First-principles data

## Sn2HfGeO8 (space group Pm, No. 6)
DFT-PBE results
a-axis lattice constant: 4.746 angstrom
b-axis length: 3.166 angstrom
lattice constant c: 9.524 angstrom

## In4Ga12Te4SbSe11 (space group P3m1)
PBE+D3(BJ) results
a-axis lattice constant: 7.912 angstrom
lattice constant c: 15.91 angstrom

## AlGa5Sb6 (space group P1, No. 1), In at the Ga position (site 5 of 5), 1 in 10
DFT-PBE results
a-axis lattice constant: 4.423 angstrom
b-axis length: 7.675 angstrom
lattice constant c: 11.69 angstrom
mean dopant-site bond length (CN = 4): 2.819 angstrom
relative change in volume per atom: 1.679 %

## Al4PAs2Sb (space group Pm, No. 6), Te at the Sb position, 1 in 4
DFT-PBEsol results
a-axis lattice constant: 6.633 angstrom
b-axis length: 4.053 angstrom
lattice constant c: 7.059 angstrom
mean dopant-site bond length (CN = 4): 2.703 angstrom
relative change in volume per atom: 0.128 %

## AlTi6SiC4 (space group P-6m2, No. 187), O at the C position (site 1 of 2), 1 in 16
DFT (r2SCAN) results
a-axis lattice constant: 3.064 angstrom
lattice constant c: 18.11 angstrom
mean dopant-site bond length (CN = 6): 2.152 angstrom
relative change in volume per atom: -0.488 %

## Al2Zn3Pt3 (space group Pm, No. 6)
DFT (r2SCAN) results
a-axis lattice constant: 5.325 angstrom
b-axis length: 4.075 angstrom
lattice constant c: 5.336 angstrom

## Al2B4N3P3 (space group Cm, No. 8)
DFT-PBEsol results
a-axis lattice constant: 11.45 angstrom
b-axis length: 3.015 angstrom
lattice constant c: 7.537 angstrom
density ρ: 3.082 g/cm3
average distance from each atom to its closest neighbor: 1.759 angstrom
β (conventional cell): 105.9 degrees

## InAgMg6 (space group P4/mmm, No. 123), Au at the Mg position (next to 4 In and 8 Mg), 1 in 24
DFT-PBE results
a-axis lattice constant: 4.491 angstrom
lattice constant c: 8.426 angstrom
mean dopant-site bond length (CN = 12): 3.099 angstrom
relative change in volume per atom: -1.479 %

## shandite-type Sn2Ni3S2 (space group R-3m, No. 166), P at the S position, 12.5% P
DFT-PBE results
a-axis lattice constant: 5.517 angstrom
lattice constant c: 13.29 angstrom
mean dopant-site bond length (CN = 3): 2.193 angstrom
relative change in volume per atom: -0.800 %

## Ga2TeSe (space group R3m, No. 160)
PBE+D3(BJ) results
a-axis lattice constant: 3.938 angstrom
lattice constant c: 24.31 angstrom
density ρ: 5.281 g/cm3
average distance from each atom to its closest neighbor: 2.512 angstrom
average layer-to-layer distance: 8.102 angstrom

## MoSSe (space group Imm2, No. 44)
PBE+D3(BJ) results
a-axis lattice constant: 3.213 angstrom
b-axis length: 24.91 angstrom
lattice constant c: 5.553 angstrom
density ρ: 6.187 g/cm3
average distance from each atom to its closest neighbor: 2.439 angstrom
average layer-to-layer distance: 6.227 angstrom

## layered CoLiO2 (space group R-3m, No. 166), Sn at the Co position, under +2% of biaxial strain in the (0001) plane, 1 in 13
DFT-PBE results
a-axis lattice constant: 2.905 angstrom
lattice constant c: 14.08 angstrom
mean dopant-site bond length (CN = 6): 2.076 angstrom
relative change in volume per atom: 1.600 %

## Hf4AgCu (space group C2/m)
DFT-PBEsol results
a-axis lattice constant: 11.78 angstrom
b-axis length: 3.173 angstrom
lattice constant c: 6.366 angstrom
density ρ: 12.83 g/cm3
average distance from each atom to its closest neighbor: 2.870 angstrom
β (conventional cell): 105.6 degrees

## Zn3Cd2MgO6 (space group P3m1, No. 156), Ag at the Cd position (site 2 of 2), 1 in 6
DFT-PBE results
a-axis lattice constant: 3.369 angstrom
lattice constant c: 16.77 angstrom
mean dopant-site bond length (CN = 4): 2.233 angstrom
relative change in volume per atom: -0.584 %

## MnLi2SiO4 (space group Fmm2, No. 42)
DFT-PBEsol results
a-axis lattice constant: 6.239 angstrom
b-axis length: 6.248 angstrom
lattice constant c: 8.500 angstrom

## Mn2YGeC (space group Cmcm, No. 63)
DFT-PBEsol results
a-axis lattice constant: 3.705 angstrom
b-axis length: 10.53 angstrom
lattice constant c: 7.039 angstrom
density ρ: 6.854 g/cm3
average distance from each atom to its closest neighbor: 2.081 angstrom
min. internuclear distance: 1.804 angstrom

## VNbO5 (space group Cm, No. 8)
DFT (r2SCAN) results
a-axis lattice constant: 12.31 angstrom
b-axis length: 3.705 angstrom
lattice constant c: 4.012 angstrom
density ρ: 4.063 g/cm3
average distance from each atom to its closest neighbor: 1.767 angstrom
β (conventional cell): 90.79 degrees

## rock-salt InP (space group Fm-3m, No. 225), Sn at the In position, 1 in 16
DFT (r2SCAN) results
a-axis lattice constant: 5.496 angstrom
mean dopant-site bond length (CN = 6): 2.719 angstrom
relative change in volume per atom: 0.101 %

## AlGaN2 (space group P3m1, No. 156), C at the N position (next to 1 Al and 3 Ga), 1 in 18
DFT-PBEsol results
a-axis lattice constant: 3.146 angstrom
lattice constant c: 5.132 angstrom
mean dopant-site bond length (CN = 4): 1.952 angstrom
relative change in volume per atom: 0.737 %

## Cu2Sb (space group P4/nmm), Pb substituting for Sb, 1 in 8
DFT-PBEsol results
a-axis lattice constant: 3.964 angstrom
lattice constant c: 6.080 angstrom
mean dopant-site bond length (CN = 9): 2.809 angstrom
relative change in volume per atom: 0.779 %

## Al6TaTi (space group Cmmm, No. 65), Mo at the Ta position, 1 in 4
DFT (r2SCAN) results
a-axis lattice constant: 5.399 angstrom
b-axis length: 8.515 angstrom
lattice constant c: 5.396 angstrom
mean dopant-site bond length (CN = 12): 2.793 angstrom
relative change in volume per atom: -0.819 %

## NbP (space group I41md, No. 109)
DFT-PBE results
a-axis lattice constant: 3.343 angstrom
lattice constant c: 11.43 angstrom
density ρ: 6.441 g/cm3
average distance from each atom to its closest neighbor: 2.540 angstrom
average distance d_avg from P to the 6 nearest atoms: 2.544 angstrom
lab value: a = 3.33, c = 11.38 Å (NbAs type), density 6.5 g/cm³ (tetragonal, 298 K)

## graphite (C) (space group P63/mmc), O substituting for C (site 1 of 2), 1 in 36
rVV10 results
a-axis lattice constant: 2.471 angstrom
lattice constant c: 6.691 angstrom
mean dopant-site bond length (CN = 3): 1.497 angstrom
relative change in volume per atom: -0.608 %

## AlCu2Ni (space group F-43m, No. 216)
DFT-PBEsol results
a-axis lattice constant: 5.701 angstrom